Formula, Case, Theory, Remark, "N-Hf distance of the bond formed in the reaction, in the product geometry [angstrom]"
amorphous HfO2 with 6.7 F per nm², "reaction F* + SiMe3(NMe2) → NMe2* + SiMe3F (SiMe3(NMe2) = (dimethylamino)trimethylsilane), 1.19 nm² cell", r2SCAN+rVV10, one patch of a glass that a learned potential made; the slab has a lower form, 2.01